r2SCAN+rVV10 gives TiAgAl (P6₃/mmc, no. 194) a volume of 16.3 Å³ per atom.
HSE06 gives Y₂PdGe (Amm2, no. 38) (remark: without LO-TO splitting) a top optical phonon of 193 cm⁻¹.
PBEsol predicts that CsAuZnSe₂ (Cmme, no. 67) (remark: without LO-TO splitting) has a top optical phonon of 230 cm⁻¹.
HSE06+BSE gives AlSbO₃ (R3m, no. 160) a refractive index at 589 nm with excitons of 2.407.
rVV10 predicts that PdPt2TeS4Se (P1) has a lowest optical phonon at the zone centre (negative if imaginary) of 98.60 cm⁻¹.
PBEsol predicts that ordered Ba₀.₂₅Sr₀.₇₅O (Pm3̄m, no. 221) has a volume of 18.0 Å³ per atom.
HSE06 gives Sr3In2SnGe (Imm2) a calculated band gap of 0.00 eV.
PBEsol gives ordered Sn₀.₁₂₅Si₀.₈₇₅ (P4̄m2, no. 115) (constrained to the GeSi₇ lattice) (remark: doubtful: the gap is so narrow that the bands may be crossed or inverted) a calculated band gap of 0.02 eV.
PBEsol+DMFT predicts that VIrCo (P6₃/mmc, no. 194) has a largest lasting moment of a d shell in the paramagnet of 0.161 μB, a largest instantaneous moment of a d shell of 1.836 μB and a mass enhancement of the quasiparticles of 1.274.
LDA predicts that NaCaLaF₆ (P3, no. 143) ((0001) plane strained biaxially by -2%) has an energy relative to the unstrained cell of 5.070 meV/atom and a mean in-plane stress, positive in tension of -2.867 GPa.
r2SCAN predicts that Sn₃Si₆C (Imm2, no. 44) ((001) plane strained biaxially by +3%) (remark: without LO-TO splitting) has a top optical phonon of 457 cm⁻¹.
PBEsol gives ordered Cd₀.₄Hg₀.₆S (R3m, no. 160) a volume of 25.1 Å³ per atom.